Computed values

r2SCAN meta-GGA run on amorphous-phase InGaZnO4, O atom (bonded to 2 In and 2 Zn; 3.44 Å from the defect) at interstitial H (charge +1; as a hydroxyl; nearest metals Ga at 2.5 Å, Zn at 2.6 Å, Zn at 2.7 Å, In at 2.7 Å and Zn at 3.1 Å) (remark: such values missed their lab check; a learned potential made the glass) finished: C_Q(¹⁷O) = -1.60 MHz, ηQ = 0.86
r2SCAN meta-GGA run on amorphous-phase Ga2O3, O atom (bonded to 4 Ga; to 3 Ga without the defect; 2.63 Å from the defect) at an O vacancy holding one H (charge -1; as H on metal; the missing O was bonded to 3 Ga; nearest metals Ga at 1.6 Å, Ga at 1.6 Å, Ga at 2.1 Å, Ga at 3.3 Å and Ga at 3.4 Å) (remark: such values missed their lab check; a learned potential made the glass; metals trap two of the electrons, and in HSE06 such forms are almost never as stable as charge +1) finished: C_Q(¹⁷O) = -3.16 MHz, ηQ = 0.63